Simulation summary

r2SCAN+rVV10 gives TlCaLaBr6 (space group P-31c) a distance between the nearest calcium and bromine atoms of 2.89 Å, a distance between the nearest lanthanum and bromine atoms of 2.94 Å and a distance between the nearest thallium and bromine atoms of 3.28 Å.
r2SCAN+rVV10 predicts that BaAu4Bi2 (space group I4/mmm) has an Au–Au nearest-neighbor distance of 2.78 Å, a distance between the nearest gold and bismuth atoms of 3.14 Å and a distance between the nearest barium and gold atoms of 3.30 Å.
r²SCAN gives Ba2PdPt3In4 (space group P-4m2) a distance between the nearest palladium and indium atoms of 2.71 Å, a distance between the nearest platinum and indium atoms of 2.71 Å and a distance between the nearest barium and palladium atoms of 3.49 Å.
r²SCAN gives Ca2MgPd4Sn3 (space group P-4m2) a distance between the nearest palladium and tin atoms of 2.60 Å, a distance between the nearest magnesium and palladium atoms of 2.68 Å and a distance between the nearest calcium and tin atoms of 3.38 Å.